Computed values

## β-Si3N4 in P63/m, N on Si's site, charge -3
DFT-r2SCAN results
Bader partial charge q on one silicon atom lying 3.4 Å from the defect center: 3.08 e
Bader partial charge q on one nitrogen atom lying 3.4 Å from the defect center: -2.31 e
Bader partial charge q on one silicon atom lying 3.5 Å from the defect center: 3.07 e
Bader partial charge q on one silicon atom lying 3.8 Å from the defect center: 3.07 e

## bare W(110) slab, Si atom (in C5H15N2Si; bonded to 2 N and C, and to 2 W of the surface) of reacted SiMe2(NMe2)2 (split into C5H15N2Si (on W) and CH3 (on W)), adsorbed at an areal density of 0.88/nm²
r²SCAN on r²SCAN+rVV10 geometries results
remark: other products may be lower
Si Bader charge (ground state): 1.89 e
Bader charge on Si in the core-hole state, including the charge of the hole: 1.35 e
Bader electron gain ΔN of the adsorbate in response to core ionization (overestimates the transferred charge): 0.92